At the DFT-r2SCAN level, the recoil ejection of AlF3 from the surface of fluorinated α-Al2O3(1-102) slab, 8.2 F nm⁻² terminal and 8.2 F nm⁻² bridging (kick along the outward normal to the group AlF3 as a whole with ligands that it shared with its neighbours, which has 3 Al-O and 4 F-Al bonds to the surface and whose Al lies 1.57 Å below the highest atom, 1.22 nm² cell at 0 K) (remark: not checked against measurements) shows an energy to remove a neutral AlF3 fragment to infinity without any relaxation of 11.35 eV.
According to PBEsol on r2SCAN geometries, the recoil ejection of MoCl from the surface of Cl/Mo(110) at a coverage of 4.8 atoms/nm² (kick along the outward normal to the group MoCl as a whole with ligands that it shared with its neighbours, which has 10 Mo-Mo, 1 Mo-Cl and 2 Cl-Mo bonds to the surface and whose Mo lies 1.82 Å below the highest atom, 0.84 nm² cell at 0 K) (remark: the same calculation in r2SCAN missed its lab check on differences between elements' cohesive energies) has an energy to remove a neutral MoCl fragment to infinity without any relaxation of 9.88 eV.
According to PBEsol on r2SCAN geometries, the recoil ejection of F from the surface of F-modified H-Si(110) (originally one H on each top Si, 7.2 F/nm² in place of H) (kick along the outward normal to the F atom, which has 1 F-Si bond to the surface and lies 0.03 Å below the highest atom, 1.25 nm² cell at 0 K) (remark: the same calculation in r2SCAN missed its lab check on differences between elements' cohesive energies) has an energy cost of removing a neutral fluorine atom with all atomic positions fixed of 6.02 eV.
At the DFT-r2SCAN level, the recoil ejection of HfF3 from the surface of fluorinated monoclinic HfO2(001), with 7.6 bridging F per nm², then modified (added HF: 0.9 per nm²) (kick along the outward normal to the group HfF3 as a whole with ligands that it shared with its neighbours, which has 4 Hf-O and 2 F-Hf bonds to the surface and whose Hf lies 1.74 Å below the highest atom, 1.06 nm² cell at 0 K) (remark: not checked against measurements) shows an energy to remove a neutral HfF3 fragment to infinity without any relaxation of 13.93 eV.
At the HSE06 on r2SCAN geometries level, the recoil ejection of ZnCl from the surface of clean amorphous InGaZnO4 after addition of HCl at 6.0 nm⁻² (kick along the outward normal to the group ZnCl as a whole, which has 1 Zn-O and 2 Zn-Cl bonds to the surface and whose Zn lies 1.76 Å below the highest atom, 1.16 nm² cell at 0 K) (remark: not checked against measurements; a learned potential made the glass) shows an energy to remove a neutral ZnCl fragment to infinity without any relaxation of 6.28 eV.